- CH3OH adsorbate on Mo(110) precovered with ethylcyclopentadienyl at an areal density of 2.3 nm⁻², simulation cell of 1.75 nm² in the surface plane: rev-vdW-DF2 (remark: this method missed its lab check on clean surfaces; the clean surface's cell may differ in width; it binds differently on the clean surface) ΔE_ads relative to the clean surface (positive = weaker adsorption) 0.36 eV
- α-cristobalite SiO2(101) with 4.9 single silanols per nm², O atom (in C9H17N2O3Zr; bonded to H and O; donating an H bond to O) of the adsorbed product of the step O-Zr(C5H5)(NMe2)2* + O3 → O-Zr(C5H5)(NMe2)(NMeCH2-OOOH)* (earlier: ZrCp(NMe2)3 binds at O-H and loses NMe2 as HNMe2), coverage 0.61 per nm²: HSE06 ΔSCF on r2SCAN+rVV10 geometries (remark: its lab check passed, but had no case like this; the product may have lower forms; less sure, as electrons probably drifted into a level that the hole pulls down) O 1s core-level binding energy (CLBE, from the surface's pre-adsorption vacuum level, aligned to one measured peak) 539.20 eV, O 1s core-level shift with respect to the substrate line 1.25 eV